Calculated properties

[the study of doping limits (r²SCAN, against HSE06's band edges)] BaMg2P2 in P-3m1: n-type pinning energy below the CBM = -0.86 eV, EF − EV at the p-type doping limit = 0.20 eV
[the study of doping limits (r²SCAN+rVV10, against HSE06's band edges)] hexagonal InGaO3 in P63/mmc: n-type pinning energy below the CBM = -1.60 eV, EF − EV at the p-type doping limit = 1.11 eV, min(n-type doping limit below CBM, p-type doping limit above VBM) = -1.60 eV